First-principles data

Q: What does r²SCAN+rVV10 give for the reaction GaCl(g) → GaCl* (adsorption of a growth species) on bare (11-20) face of AlN (computational cell spanning 1.07 nm^2)?
A: The shortest bond from the adsorbed Ga to the surface's N is 2.01 Å, the shortest bond from the adsorbed Ga to the surface's Al is 2.65 Å and the shortest bond from the adsorbed Cl to the surface's Al is 2.26 Å.